Simulation summary

1. AgCu2Ni [P4/mmm], gold-for-nickel substitution, 1 out of 8: PET-OMat-S (machine-learned potential) substitution energy -0.19 eV
2. AgLaMgY(110) surface [P4mm], thickness t = 7.9 Å: MS-PBEl work function 3.18 eV
3. Ag2V3 [I4/mmm]: BEEF-vdW (remark: doubtful: it includes the strain energy of another functional's geometry) formation energy 0.18 eV/atom
4. NbRu6Ti [P4/mmm], neutral ruthenium-on-niobium antisite, simulation box of 32 atoms: DFT-PBEsol density of states within about 0.4 eV of the Fermi level 1.149 states/eV per atom
5. wolframite-type ScTaO4 [P2/c], Cr substituting for Sc, 1 in 4: DFT-PBEsol substitution energy 4.67 eV
6. GeScSe3 [Cmc2_1]: DFT-r2SCAN (remark: doubtful: it includes the strain energy of another functional's geometry) formation energy -1.02 eV/atom
7. AgAuSc(110) surface [P4/mmm], thickness t = 7.4 Å: SevenNet-0 (machine-learned potential) surface energy 0.94 J/m2
8. Nb4O5(001) surface [P4_2/nmc], thickness t = 9.6 Å: BLYP theoretical band gap 0.00 eV
9. Ba5Zn6 [P-6m2]: DFT-r2SCAN formation energy -0.17 eV/atom
10. MgCdZnSe3 [Cm], neutral Se vacancy (next to 1 Cd, 1 Mg and 2 Zn), 36-atom cell, from the pure elements: WC (remark: doubtful: it includes the strain energy of another functional's geometry) formation energy 3.26 eV
11. Co4FePd3Pt2 [Pmmm]: DFT-PBEsol volume 12.9 Å³/atom
12. BaO8TiV2(10-10) surface [P-3m1], thickness t = 14.3 Å: r²SCAN+D3(BJ) electron affinity 5.50 eV